We ran r2SCAN+rVV10 on N2H4 on chlorine-terminated monoclinic HfO2(-111) with terminal and bridging Cl densities of 2.3 and 6.9 per nm² (coverage 0.76 per nm², intact) and found that its E_def,surf is 0.60 eV, its adsorbate preparation energy is 0.13 eV, its interaction energy between the distorted adsorbate and distorted surface is -1.50 eV, its nonlocal correlation contribution to the adsorption energy (dispersion) is -0.24 eV, its zero-point vibrational energy difference upon adsorption is 0.10 eV and its largest harmonic wavenumber of the adsorbed species is 3534 cm⁻¹.
We ran r2SCAN+rVV10 on AlEt3 adsorbed on bare Ru(0001) (coverage 0.99 per nm², intact) (remark: partly dissociated, with a bond stretched by over 18%) and found that its E_def,surf is 0.27 eV, its adsorbate preparation energy is 3.30 eV, its interaction energy between the distorted adsorbate and distorted surface is -6.51 eV and its nonlocal correlation contribution to the adsorption energy (dispersion) is -0.91 eV.
We ran r2SCAN+rVV10 on F(ads) on bare NiAl(110), atomic adsorption (coverage 1.08 per nm²) and found that its E_def,surf is 0.18 eV, its interaction energy between the distorted adsorbate and distorted surface is -4.84 eV, its nonlocal correlation contribution to the adsorption energy (dispersion) is -0.04 eV, its zero-point vibrational energy difference upon adsorption is 0.05 eV and its largest harmonic wavenumber of the adsorbed species is 751 cm⁻¹.
We ran r2SCAN+rVV10 on OH on bare h-La2O3(0001) (coverage 0.83 per nm², intact) and found that its E_def,surf is 2.18 eV, its adsorbate preparation energy is 0.01 eV, its interaction energy between the distorted adsorbate and distorted surface is -3.76 eV, its nonlocal correlation contribution to the adsorption energy (dispersion) is -0.09 eV, its zero-point vibrational energy difference upon adsorption is 0.12 eV and its largest harmonic wavenumber of the adsorbed species is 3821 cm⁻¹.
When O3 on amorphous SiO2 bearing 4.1 nm⁻² F (coverage 0.69 per nm², intact) is calculated with r2SCAN+rVV10 (remark: one small patch, and a learned potential made the glass; the surface is metastable, as it has a lower form), the E_def,surf is 0.01 eV, the adsorbate preparation energy is 0.00 eV, the interaction energy between the distorted adsorbate and distorted surface is -0.39 eV, the nonlocal correlation contribution to the adsorption energy (dispersion) is -0.22 eV, the zero-point vibrational energy difference upon adsorption is 0.03 eV and the largest harmonic wavenumber of the adsorbed species is 1235 cm⁻¹.
We ran r2SCAN+rVV10 on EtI adsorbed on bare Cu2O(111) (coverage 0.81 per nm², intact) and found that its E_def,surf is 0.26 eV, its adsorbate preparation energy is 0.01 eV, its interaction energy between the distorted adsorbate and distorted surface is -1.59 eV and its nonlocal correlation contribution to the adsorption energy (dispersion) is -0.35 eV.
We ran r2SCAN+rVV10 on HfF4 adsorbed at the bare (110) facet of RuO2 (coverage 0.85 per nm², intact) (remark: the slab's magnetism is unchecked; the slab's magnetism is probably much exaggerated) and found that its E_def,surf is 0.64 eV, its adsorbate preparation energy is 2.93 eV, its interaction energy between the distorted adsorbate and distorted surface is -6.43 eV, its nonlocal correlation contribution to the adsorption energy (dispersion) is -0.48 eV, its zero-point vibrational energy difference upon adsorption is 0.04 eV and its largest harmonic wavenumber of the adsorbed species is 658 cm⁻¹.
When Pt(MeCp)Me3 adsorbed on bare Ir(111) (coverage 0.98 per nm², intact) is calculated with r2SCAN+rVV10, the E_def,surf is 0.16 eV, the adsorbate preparation energy is 2.57 eV, the interaction energy between the distorted adsorbate and distorted surface is -4.15 eV and the nonlocal correlation contribution to the adsorption energy (dispersion) is -0.87 eV.
When NH3 adsorbed on Ge(100)-(2×1), with one SH and one H on each dimer, and every SH on the same side of the row (coverage 0.78 per nm², intact) is calculated with r2SCAN+rVV10, the E_def,surf is 0.08 eV, the adsorbate preparation energy is 0.00 eV, the interaction energy between the distorted adsorbate and distorted surface is -0.51 eV, the nonlocal correlation contribution to the adsorption energy (dispersion) is -0.10 eV, the zero-point vibrational energy difference upon adsorption is 0.07 eV and the largest harmonic wavenumber of the adsorbed species is 3585 cm⁻¹.
We ran r2SCAN+rVV10 on MeOH adsorbed on bare cubic TaN(100), distorted (coverage 0.65 per nm², intact) (remark: the thin slab distorts; the surface is metastable, as it has a lower form) and found that its E_def,surf is 0.08 eV, its adsorbate preparation energy is 0.03 eV, its interaction energy between the distorted adsorbate and distorted surface is -1.35 eV, its nonlocal correlation contribution to the adsorption energy (dispersion) is -0.24 eV, its zero-point vibrational energy difference upon adsorption is 0.06 eV and its largest harmonic wavenumber of the adsorbed species is 3487 cm⁻¹.
We ran r2SCAN+rVV10 on Al(NMe2)3 adsorbed on TiN(111), with a full layer of NH in the places of the next N (coverage 1.08 per nm², intact) (remark: an idealized termination) and found that its E_def,surf is 1.20 eV, its adsorbate preparation energy is 1.66 eV, its interaction energy between the distorted adsorbate and distorted surface is -3.97 eV and its nonlocal correlation contribution to the adsorption energy (dispersion) is -0.84 eV.
When Mo(CO)6/m-ZrO2(-111) (clean surface) (coverage 0.75 per nm², intact) is calculated with r2SCAN+rVV10, the E_def,surf is 1.61 eV, the adsorbate preparation energy is 2.14 eV, the interaction energy between the distorted adsorbate and distorted surface is -5.16 eV and the nonlocal correlation contribution to the adsorption energy (dispersion) is -0.62 eV.
We ran r2SCAN+rVV10 on H2S adsorbed on GaN(0001), with H on three in four of the top Ga atoms (coverage 0.95 per nm², intact) (remark: the slab has an unscreened polarization field) and found that its E_def,surf is 0.23 eV, its adsorbate preparation energy is 0.01 eV, its interaction energy between the distorted adsorbate and distorted surface is -1.51 eV, its nonlocal correlation contribution to the adsorption energy (dispersion) is -0.21 eV, its zero-point vibrational energy difference upon adsorption is 0.08 eV and its largest harmonic wavenumber of the adsorbed species is 2570 cm⁻¹.
We ran r2SCAN+rVV10 on Si(100)-(2×1) with one Cl on each dimer atom and adsorbed CO (coverage 0.85 per nm², intact) and found that its E_def,surf is 0.00 eV, its adsorbate preparation energy is 0.00 eV, its interaction energy between the distorted adsorbate and distorted surface is -0.10 eV, its nonlocal correlation contribution to the adsorption energy (dispersion) is -0.07 eV, its zero-point vibrational energy difference upon adsorption is 0.01 eV and its largest harmonic wavenumber of the adsorbed species is 2190 cm⁻¹.
When MeCHO adsorbed on Si0.5Ge0.5(100)-(2×1), with one H on each dimer atom (coverage 0.82 per nm², intact) is calculated with r2SCAN+rVV10 (remark: one random arrangement of the alloy; at best metastable, as a reacted form is lower in r2SCAN+rVV10), the E_def,surf is 0.01 eV, the adsorbate preparation energy is 0.01 eV, the interaction energy between the distorted adsorbate and distorted surface is -0.34 eV and the nonlocal correlation contribution to the adsorption energy (dispersion) is -0.19 eV.
We ran r2SCAN+rVV10 on ethylenediamine adsorbed on bare Cu(111) (coverage 1.14 per nm², intact) and found that its E_def,surf is 0.13 eV, its adsorbate preparation energy is 0.23 eV, its interaction energy between the distorted adsorbate and distorted surface is -1.81 eV and its nonlocal correlation contribution to the adsorption energy (dispersion) is -0.42 eV.